Calculated properties

Task: estimate the HSE result for a thin film exposing the (101) face of Nb-Rh compound NbRh (~11 Å thick, outermost Nb replaced by Zr).
Answer: WF 4.12 eV

Q: What does GGA-PBEsol give for monoclinic Cd$_2$Hg$_2$Mg$_3$Se$_{10}$Zn$_3$ (Pm, monoclinic)?
A: The E$_f$ is -0.69 eV per atom.

Q: What does r²SCAN give for O$_\text{P}$ (site 4 of 5) in triclinic AlAsGa$_5$P$_5$ (P1, triclinic) (1/10 substitution)?
A: The total spin moment m$_s$ of the cell is 0.990 μ_B and the largest local magnetic moment (spin contribution) is 0.326 μ_B.

Task: estimate the HISS result for the (10-10) surface of AcOH (R-3m) (7.2 Å film).
Answer: calculated minimum direct energy gap 3.956 eV

Task: estimate the r²SCAN result for the (001) surface of monoclinic CsKO (cesium potassium oxide) (C2/m, monoclinic) (d$_{slab}$ = 13.5 Å).
Answer: electron affinity 0.87 eV

Q: What does GGA-PBEsol give for tetragonal V-Ru-Ni compound V$_3$Ru$_4$Ni(100) (I4/mmm, tetragonal) (d$_{slab}$ = 10.5 Å)?
A: The surface energy is 2.79 J/m2.

Q: What does GAM give for hexagonal Mg-Pd-Ga compound Mg$_2$PdGa$_3$ (P6$_3$/mmc, hexagonal)?
A: The calculated bandgap energy is 0.00 eV.

Q: What does r²SCAN give for rhombohedral Pd$_2$Te$_3$ (palladium telluride) (R-3m, rhombohedral)?
A: The N(E) within ~0.4 eV of E$_F$ is 0.530 states/eV per atom.

Q: What does GGA-PBEsol give for monoclinic S$_5$SeZn$_6$(100) (C2, monoclinic) (d$_{slab}$ = 11.5 Å)?
A: The electron affinity is 3.74 eV.

Task: estimate the r²SCAN result for neutral V$_\text{N}$ (next to 1 Ta and 5 W) in monoclinic Ta$_2$W$_3$MoN$_6$ (tantalum tungsten molybdenum nitride) (Cm, monoclinic) (36-atom supercell).
Answer: average outward movement of the atoms coordinating the defect site -0.024 Å and greatest distance moved by any host atom 0.062 Å

Task: estimate the HSE result for monoclinic Pt-Au-In compound PtAu$_3$In$_2$(100) (C2/m, monoclinic) (d$_{slab}$ = 19.0 Å) (remark: doubtful: it includes the strain energy of another functional's geometry).
Answer: surface energy 0.92 J/m2

Q: What does HSE give for orthorhombic BaBiCdPSr(100) (Cmc2$_1$, orthorhombic) (d$_{slab}$ = 6.9 Å)?
A: The surface energy is 0.65 J/m2.